Hf₃RuZn₂, (110) surface slab, approximately 9 Å thick, with Mn on the outermost Ru sites by r2SCAN meta-GGA => N(E) within ~0.2 eV of E_F 0.842 states/eV per atom